Computed values

Ti₂AlN (P6₃/mmc, #194), vacancy-assisted tin migration, on the Al sublattice, in a pair with one Al vacancy | r²SCAN | Sn magnetic moment at the saddle point 0 μB | relaxation volume ΔV_rel at the transition state 5.9 Å^3 | shortest Sn-Ti interatomic distance at the saddle point 2.80 Å | shortest Sn-Al interatomic distance at the saddle point 3.00 Å